Simulation summary

| crystal | space group | system | theory | remark | result |
|---|---|---|---|---|---|
| MgZnBi4O12 | Pm | -1.6% biaxial strain in the (001) plane | PBEsol | - | longest Bi–neighbour distance in the first coordination sphere 2.154 Å; out-of-plane strain ε⊥ for the (001) orientation 1.026 % |
| TaSiCSn | Pmm2 | -1% axial strain in the [001] direction | PBEsol | - | calculated VBM–CBM gap 0.00 eV |
| rock-salt LaSb | Fm-3m | under 1 GPa | TPSS | doubtful | density of states N(E) averaged over approximately EF ± 0.2 eV 0.144 states/eV per atom |
| PbZrO2Se | P4/mmm | under 10 GPa | HSE06@PBE | - | calculated minimum direct band gap 1.249 eV |